reaction Ir(C2H4)2(Cp)* → Ir(C2H4)(Cp)* + C2H4* on Ir(211) precovered with 7.7 CO per nm², A = 1.82 nm² by rev-vdW-DF2 (remark: this method missed its lab check on clean surfaces' barriers; the clean surface was searched harder than the layer; it binds differently on the clean surface; the clean surface's value is doubtful) -> transition-state energy relative to that on the clean surface, both referenced to the gas phase 2.97 eV
elementary step CH₃CH(CH₃)OH* → CH₃CH(CH₃)O* + H* on Ru(0001) precovered with 1.9 cyclopentadienyl groups per nm², A = 1.59 nm² by RPBE//rev-vdW-DF2 (remark: the clean surface's cell may differ in width) -> transition-state energy relative to that on the clean surface, both referenced to the gas phase 0.12 eV
the reaction Si2Cl6* → 2 SiCl3* on Ni/Si-terminated NiSi(111) precovered with 1.9 acac per nm², 1.54 nm² cell, acac: acetylacetonate by rev-vdW-DF2 (remark: this method missed its lab check on clean surfaces' barriers; DFT didn't follow the whole path; the clean surface's cell may differ in width; the clean surface's value is doubtful; further bonds break past the saddle; it binds differently on the clean surface) -> transition-state energy relative to that on the clean surface, both referenced to the gas phase 0.36 eV
reaction Al(C2H5)3* → Al(C2H5)2* + C2H5* on Al-terminated γ-TiAl(110) precovered with 8.8 Cl per nm², A = 1.37 nm² by r2SCAN+rVV10//rev-vdW-DF2 (remark: the same calculation in rev-vdW-DF2 missed its lab check on clean surfaces' barriers; the surface itself rearranges; counts from the reactant's rearranged layer; the top may be too high, as its layer is in a higher form than the reactant's; the search may have missed a lower arrangement of the layer; may include a further rebuilding of the surface; the layer is metastable; the slab's lower magnetic state isn't used; it binds differently on the clean surface) -> transition-state energy relative to that on the clean surface, both referenced to the gas phase 1.02 eV
Pt(CO)* → Pt* + CO* on the Si-terminated PtSi(011) surface (b < a < c setting) with 15.8 Si nm⁻² preadsorbed, A = 1.58 nm² by optB88-vdW//rev-vdW-DF2 (remark: the same calculation in rev-vdW-DF2 missed its lab check on clean surfaces' barriers; the search may have missed a lower arrangement of the layer) -> transition-state energy relative to that on the clean surface, both referenced to the gas phase -0.97 eV
elementary step SiH₃N(CH₃)₂* → SiH₂N(CH₃)₂* + H* on the Si termination of C54-TiSi₂(111) at 8.8 nm⁻² Si precoverage, A = 1.36 nm² by rev-vdW-DF2 (remark: this method missed its lab check on clean surfaces' barriers; it binds differently on the clean surface) -> transition-state energy relative to that on the clean surface, both referenced to the gas phase 0.80 eV
reaction Ta(Cp)* → Ta* + (Cp)* on Si-terminated TaSi2(10-12) precovered with 15.7 Si per nm², A = 1.53 nm² by r2SCAN+rVV10//rev-vdW-DF2 (remark: the same calculation in rev-vdW-DF2 missed its lab check on clean surfaces' barriers; the layer has a lower arrangement that the search missed; the layer is metastable; DFT didn't follow the whole path; the clean surface's value is doubtful) -> transition-state energy relative to that on the clean surface, both referenced to the gas phase 1.06 eV
Al(CH₃)₃* → Al(CH₃)₂* + CH₃* on Al-terminated Al₃Ta(110) with 17.2 preadsorbed Al atoms/nm², A = 1.4 nm² by optB88-vdW//rev-vdW-DF2 (remark: the same calculation in rev-vdW-DF2 missed its lab check on clean surfaces' barriers; the surface itself rearranges; the clean surface was searched harder than the layer; it binds differently on the clean surface; the clean surface's value is doubtful) -> transition-state energy relative to that on the clean surface, both referenced to the gas phase 0.20 eV
surface reaction Co(CO)₃(NO)(a) → Co(CO)₂(NO)(a) + CO(a) on Si-terminated CoSi₂(111) with H preadsorbed at 8.1 atoms nm⁻², A = 1.12 nm² by optB88-vdW//rev-vdW-DF2 (remark: the same calculation in rev-vdW-DF2 missed its lab check on clean surfaces' barriers; counts from the reactant's rearranged layer; the top may be too high, as its layer is in a higher form than the reactant's; the clean surface's value is doubtful) -> transition-state energy relative to that on the clean surface, both referenced to the gas phase 0.09 eV
surface reaction HCOOH_ads → CHOH_ads + O_ads on Mo(321) with 3.0 × 10¹⁴ cm⁻² of preadsorbed (CH₃)₃CN, A = 1.67 nm² by RPBE//rev-vdW-DF2 (remark: the layer has a lower arrangement that the search missed; counts from the reactant's rearranged layer; the search may have missed a lower arrangement of the layer; the clean surface's cell may differ in width) -> transition-state energy relative to that on the clean surface, both referenced to the gas phase 0.94 eV
reaction Rh(CH2CHCHCH2)(Cp)* → Rh(CH2CHCHCH)(Cp)* + H* on Rh(111) precovered with 5.7 NH per nm², A = 1.57 nm² by rev-vdW-DF2 (remark: this method missed its lab check on clean surfaces' barriers; it binds differently on the clean surface) -> transition-state energy relative to that on the clean surface, both referenced to the gas phase 2.02 eV
Al(CH₃CH(CH₂)CH₃)3* → Al(CH₃CH(CH₂)CH₃)2* + CH₃CH(CH₂)CH₃* on the Al-terminated (100) surface of RuAl with 13.6 O/nm² preadsorbed, A = 1.61 nm² by rev-vdW-DF2 (remark: this method missed its lab check on clean surfaces' barriers; the layer has a lower arrangement that the search missed; the saddle has no imaginary mode on a rigid slab; the surface itself rearranges; the layer rearranges into a lower form than its reference; the search may have missed a lower arrangement of the layer; may include a further rebuilding of the surface; the clean surface was searched harder than the layer; it binds differently on the clean surface) -> transition-state energy relative to that on the clean surface, both referenced to the gas phase -1.46 eV
reaction H2* → 2 H* on Al-terminated Al3Ti(110) precovered with 21.4 H per nm², A = 1.4 nm² by r2SCAN+rVV10//rev-vdW-DF2 (remark: the same calculation in rev-vdW-DF2 missed its lab check on clean surfaces' barriers; the barrier may be too high, as the path starts above the reactants' lowest state; the layer rearranges into a higher form than its reference, and a lower one may exist; DFT didn't follow the whole path; the clean surface's value is doubtful; it binds differently on the clean surface) -> transition-state energy relative to that on the clean surface, both referenced to the gas phase 0.97 eV
dissociation of adsorbed SiH₂I₂ into adsorbed SiH₂I and adsorbed I on the Si-terminated (111) surface of NiSi₂ precovered with 6.1 I per nm², A = 1.15 nm² by r2SCAN+rVV10//rev-vdW-DF2 (remark: the same calculation in rev-vdW-DF2 missed its lab check on clean surfaces' barriers; it binds differently on the clean surface) -> transition-state energy relative to that on the clean surface, both referenced to the gas phase 0.36 eV
elementary step WCl₅* → WCl₄* + Cl* on Si-terminated WSi₂(112) (tetragonal phase) at an initial Cl* coverage of 6.4 nm⁻², A = 1.24 nm² by r2SCAN+rVV10//rev-vdW-DF2 (remark: the same calculation in rev-vdW-DF2 missed its lab check on clean surfaces' barriers; the layer has a lower arrangement that the search missed; the saddle has no imaginary mode on a rigid slab; the surface itself rearranges; the layer rearranges into a lower form than its reference; may include a further rebuilding of the surface; it binds differently on the clean surface) -> transition-state energy relative to that on the clean surface, both referenced to the gas phase 3.68 eV
Si₂Cl₆(ads) → SiCl₂SiCl₃(ads) + Cl(ads) on Ni-terminated δ-Ni₂Si(100) (axes b < a < c), Si-precovered at 13.4 nm⁻², A = 1.05 nm² by optB88-vdW//rev-vdW-DF2 (remark: the same calculation in rev-vdW-DF2 missed its lab check on clean surfaces' barriers; the saddle is mainly another motion than the bond's breaking; it binds differently on the clean surface; the clean surface's value is doubtful) -> transition-state energy relative to that on the clean surface, both referenced to the gas phase 0.59 eV